With RPBE//rev-vdW-DF2, we obtain for MoH2Cp2 adsorbed on Mo(110) precovered with 10.3 CO per nm² (surface cell area 1.75 nm²) (remark: the same calculation in rev-vdW-DF2 missed its lab check on clean surfaces; an adsorbate's ring lies on the surface, and has nearly left its metal; an adsorbed state may be short-lived; it may split as it lands) a ΔE_ads relative to the clean surface (positive = weaker adsorption) of 4.70 eV. Calculations on Ru(C6H6)(chd) adsorbed on Ru(10-15) precovered with 1.2 chd per nm² (1.69 nm² cell, chd: 1,3-cyclohexadiene) with RPBE//rev-vdW-DF2 (remark: the same calculation in rev-vdW-DF2 missed its lab check on clean surfaces; an adsorbate's ring lies on the surface, and has nearly left its metal; an adsorbed state may be short-lived) yield a ΔE_ads relative to the clean surface (positive = weaker adsorption) of 0.81 eV.